When FrAmF6 in #148 is calculated with r2SCAN, the me* (∥ ab) is 49 m₀ and the me*[001] is 28 m₀.
When C2H4N6O2 in C2/c is calculated with r2SCAN+rVV10, the effective electron mass along c* is 8.0 m₀, the conduction-band effective mass along b is 18 m₀ and the electron effective mass along a is 25 m₀.
When Sr3Ce2ThP6 in C2/m is calculated with r2SCAN+rVV10, the effective electron mass at 3° to the ab-plane normal is 28 m₀.
When TaSe4Cl6 in P-1 is calculated with r2SCAN+rVV10, the me* at 24° from the (010) plane normal is 1.4 m₀, the electron effective mass at 18° from [1−11] is 2.1 m₀ and the electron effective mass at 19° from [11−1] is 5.8 m₀.
When Ti2ON2 in #1 is calculated with r2SCAN, the effective electron mass at 10° to the ab-plane normal is 0.87 m₀, the effective electron mass along a direction 17° from [010] is 0.97 m₀ and the effective electron mass at 5° to the a direction is 1.1 m₀.
We ran r2SCAN on La2InGaO6 in P21/c and found that its conduction-band effective mass along b is 0.43 m₀, its effective electron mass at 6° to the ab-plane normal is 0.55 m₀ and its effective electron mass at 6° to the a direction is 0.60 m₀.
We ran r2SCAN+rVV10 on LuBi3O4Cl4 in #38 and found that its conduction-band effective mass along b is 0.31 m₀, its electron effective mass along a is 0.31 m₀ and its me*[001] is 0.48 m₀.
When BaLa2Sc2O7 in #136 is calculated with r2SCAN, the me* (∥ ab) is 0.66 m₀ and the me*[001] is 6.8 m₀.